We ran PBEsol ΔSCF on r²SCAN+rVV10 geometries on a surface Zr atom (bonded to 6 O, and to O of the adsorbate; 1.3 Å below the adsorbate-free surface's top heavy atom) beside reacted dicobalt hexacarbonyl tert-butylacetylene (rearranged) on OH-terminated m-ZrO2(-111) (4.5 bridging OH nm⁻²) (coverage 0.75 × 10¹⁴ cm⁻²) (remark: its lab check passed, but had no case like this; its calibration, in a metal, may not carry over; other products may be lower; less sure for a transition metal in a compound) and found that its Zr 3d5/2 core ionization energy (relative to the vacuum level of the surface with no adsorbate, calibrated using one experimental peak) is 185.88 eV.